Computed values

Calculations on trisilylamine adsorbed on Mo(110), with half a layer of O in threefold hollows (2×1) (adsorbed as the whole molecule, 0.89 per square nanometre) with rev-vdW-DF2 (remark: at best metastable, as a reacted form is lower in r2SCAN+rVV10) yield a length of the shortest adsorbate-to-surface H-Mo bond of 1.99 Å.